{"formula": "HfO₂ in the antipolar orthorhombic phase, space group Pbca (No. 61)", "case": "polar-phase (111) in-plane lattice, ε∥ = +2%, this phase in its lowest-energy epitaxial orientation", "xc": "r2SCAN+rVV10", "ECN(Hf)": 6.8, "d_mean(Hf), bond length [Å]": 2.149, "ECN(O)": 3.5, "d_mean(O), bond length [Å]": 2.148}
{"formula": "polar Pca2₁ orthorhombic Hf₀.₅Zr₀.₅O₂", "case": "σ = 0, single SQS configuration, Hf₁₆Zr₁₆O₆₄", "xc": "r2SCAN+rVV10", "ECN(Hf)": 6.8, "d_mean(Hf), bond length [Å]": 2.133, "ECN(Zr)": 6.8, "d_mean(Zr), bond length [Å]": 2.145, "ECN(O)": 3.4, "d_mean(O), bond length [Å]": 2.138}